First-principles data

one-shot HSE06 on r²SCAN+rVV10 orbitals and geometries predicts that an M-phase (P21/c) Hf0.5Zr0.5O2 (001) film with 6 layers of metal ions and vacuum on both sides (layer-ordered Hf/Zr, (2×1) surface cell, no adsorbates, 2 Nd on Hf sites with 1 O vacancy per 53 Å² cell, dopants one cation layer below the surface on the face with the lower pre-doping vacuum level) (remark: not checked against measurements; the doped film is only metastable; includes a move of the O vacancy to the surface) has a solution energy (taking up hexagonal Nd2O3 and giving off monoclinic HfO2) of 0.440 eV per Nd.
LDA on r²SCAN+rVV10 geometries gives the 6-cation-layer rutile (P42/mnm) TiO2(110) slab in vacuum ((2×1) surface supercell, unpassivated, 2 Nd_Ti + 1 V_O per 38 Å², dopants in the top cation layer) (remark: not checked against measurements) a solution energy (taking up hexagonal Nd2O3 and giving off rutile TiO2) of 0.274 eV per Nd and a change on doping in the vacuum-level step (face near the dopants minus far face) of 0.05 eV.